{"formula": "tetragonal Y₂InGa intermetallic", "sg": "P4/mmm, tetragonal", "xc": "r²SCAN", "reflectance (λ = 450 nm) [%]": 57, "reflectance (λ = 550 nm) [%]": 54, "reflectance (λ = 633 nm) [%]": 55, "reflectance (λ = 650 nm) [%]": 55}
{"formula": "rocksalt LaSe", "xc": "r²SCAN+rVV10", "reflectance (λ = 450 nm) [%]": 18, "reflectance (λ = 550 nm) [%]": 23, "reflectance (λ = 633 nm) [%]": 37, "reflectance (λ = 650 nm) [%]": 44}
{"formula": "orthorhombic Sc₃AuC (scandium gold carbide)", "sg": "Imma, orthorhombic", "xc": "r²SCAN", "reflectance (λ = 450 nm) [%]": 43, "reflectance (λ = 550 nm) [%]": 45, "reflectance (λ = 633 nm) [%]": 41, "reflectance (λ = 650 nm) [%]": 41}
{"formula": "Pr2Ru3Ge5", "sg": "Ibam", "xc": "r²SCAN", "reflectance (λ = 450 nm) [%]": 41, "reflectance (λ = 550 nm) [%]": 45, "reflectance (λ = 633 nm) [%]": 46, "reflectance (λ = 650 nm) [%]": 46}
{"formula": "orthorhombic Ni₈Ge₂B₃", "sg": "Pmmn, orthorhombic", "xc": "r²SCAN", "reflectance (λ = 450 nm) [%]": 49, "reflectance (λ = 550 nm) [%]": 58, "reflectance (λ = 633 nm) [%]": 59, "reflectance (λ = 650 nm) [%]": 59}
{"formula": "tetragonal Ni₆PdAl intermetallic", "sg": "P4/mmm, tetragonal", "xc": "r²SCAN", "reflectance (λ = 450 nm) [%]": 62, "reflectance (λ = 550 nm) [%]": 66, "reflectance (λ = 633 nm) [%]": 67, "reflectance (λ = 650 nm) [%]": 68}
{"formula": "orthorhombic Sr₂Pd₂Ga intermetallic", "sg": "Immm, orthorhombic", "xc": "r²SCAN", "reflectance (λ = 450 nm) [%]": 44, "reflectance (λ = 550 nm) [%]": 57, "reflectance (λ = 633 nm) [%]": 58, "reflectance (λ = 650 nm) [%]": 59}
{"formula": "tetragonal SrIr₃Ga₄ intermetallic", "sg": "P4/mmm, tetragonal", "xc": "r²SCAN", "reflectance (λ = 450 nm) [%]": 56, "reflectance (λ = 550 nm) [%]": 55, "reflectance (λ = 633 nm) [%]": 57, "reflectance (λ = 650 nm) [%]": 58}
{"formula": "orthorhombic Ca₃YSb₂ (calcium yttrium antimonide)", "sg": "Immm, orthorhombic", "xc": "r²SCAN+rVV10", "reflectance (λ = 450 nm) [%]": 37, "reflectance (λ = 550 nm) [%]": 33, "reflectance (λ = 633 nm) [%]": 31, "reflectance (λ = 650 nm) [%]": 31}
{"formula": "triclinic C₁₆H₆CuN₈", "sg": "P-1, triclinic", "xc": "r²SCAN+rVV10", "reflectance (λ = 450 nm) [%]": 9, "reflectance (λ = 550 nm) [%]": 10, "reflectance (λ = 633 nm) [%]": 11, "reflectance (λ = 650 nm) [%]": 11}
{"formula": "hexagonal BaAg₂Ga intermetallic", "sg": "P6₃/mmc, hexagonal", "xc": "r²SCAN", "reflectance (λ = 450 nm) [%]": 45, "reflectance (λ = 550 nm) [%]": 69, "reflectance (λ = 633 nm) [%]": 62, "reflectance (λ = 650 nm) [%]": 62}
{"formula": "cubic Cu₃Si (copper silicide)", "sg": "Fm-3m, cubic", "xc": "r²SCAN", "reflectance (λ = 450 nm) [%]": 55, "reflectance (λ = 550 nm) [%]": 48, "reflectance (λ = 633 nm) [%]": 39, "reflectance (λ = 650 nm) [%]": 35}